Calculated properties

With r2SCAN ΔSCF on r2SCAN+rVV10 geometries, we obtain for a Si atom (in ClSi; bonded to Cl, and to 3 Si of the surface) of reacted SiCl2 (split into ClSi (on Si) and Cl (on Si)) on clean Si(100)-p(2×2) surface with asymmetric dimers (areal coverage of 0.85 per square nanometer) (remark: its lab check passed, but had no case like this; other products may be lower) an E_B(Si 2p3/2) (adsorbate-free surface E_vac = 0, calibrated to one experimental line) of 105.56 eV, a Si 2p3/2 CLS relative to the substrate component of 1.31 eV, an initial-state contribution to the Si 2p3/2 core-level shift relative to the substrate peak of 1.32 eV and a screening component of the substrate-referenced silicon 2p3/2 binding-energy shift of -0.01 eV.
Calculations on a surface Si atom (bonded to 4 O, and to N of the adsorbate; 1.4 Å below the adsorbate-free surface's top heavy atom) beside intact adsorbed SiMe3(NEt2) on dried a-SiO2 with strained, exposed Si atoms and 1.4 free OH groups per nm² (areal coverage of 0.69 per square nanometer) with r2SCAN ΔSCF on r2SCAN+rVV10 geometries (remark: its lab check passed, but had no case like this; one small patch, and a learned potential made the glass; the surface is metastable, as it has a lower form) yield an E_B(Si 2p3/2) (adsorbate-free surface E_vac = 0, calibrated to one experimental line) of 109.11 eV, a Si 2p3/2 CLS relative to the substrate component of 0.30 eV, an initial-state contribution to the Si 2p3/2 core-level shift relative to the substrate peak of 0.77 eV and a screening component of the substrate-referenced silicon 2p3/2 binding-energy shift of -0.47 eV.